We ran PBEsol on the (20-21) Ti3AlC2 MAX phase surface and found that its surface energy γ is 2.38 J/m^2. We ran r²SCAN+U+rVV10 on the (111) spinel MnRh2O4 surface and found that its surface energy γ is 1.87 J/m^2. We ran r2SCAN on the (001) CaIrAl4Si2 surface (P4/mmm, No. 123) and found that its surface energy γ is 0.99 J/m^2. We ran r2SCAN on the (310) Ti4TaAl3 surface (I4/mcm, No. 140) and found that its surface energy γ is 2.14 J/m^2. When the (116) ScRh4In3 surface (I4/mmm, No. 139) is calculated with r2SCAN, the surface energy γ is 1.55 J/m^2. We ran r2SCAN on the (321) FeSi-type ReSi surface and found that its surface energy γ is 2.65 J/m^2. When the (01-2) CuZn3InS5 surface (P1, No. 1) is calculated with r2SCAN, the surface energy γ is 0.48 J/m^2. We ran r²SCAN+rVV10 on the (110) CaGaAlSe4 surface (Ama2, No. 40) and found that its surface energy γ is 0.32 J/m^2. We ran r²SCAN+rVV10 on the (11-26) surface of HgCd4Te5 (R3m) (remark: perhaps lowered by a distortion) and found that its surface energy γ is 0.47 J/m^2. When the (100) surface of FeNi7 (Fm-3m) is calculated with r2SCAN, the surface energy γ is 2.57 J/m^2. We ran r2SCAN on the (311) HfMoZn4 surface (F-43m, No. 216) and found that its surface energy γ is 1.97 J/m^2. When the (11-20) Ba6Ru3O12Cl2 surface (P-3m1, No. 164) is calculated with r2SCAN, the surface energy γ is 0.72 J/m^2.